{"compound": "amorphous InGaZnO4 of low density (5.53 g/cm³)", "system": "O atom (bonded to 1 In, 1 Ga and 1 Zn; 2.86 Å from the defect) at an O vacancy (charge +2; the missing O was bonded to 2 Ga and 1 Zn; nearest metals Ga at 1.8 Å, Zn at 2.0 Å, Ga at 2.1 Å, Ga at 3.3 Å and Ga at 3.7 Å)", "method": "LAK on r²SCAN geometries", "remark": "such values missed their lab check; a learned potential made the glass", "C_Q(¹⁷O) [MHz]": 3.96}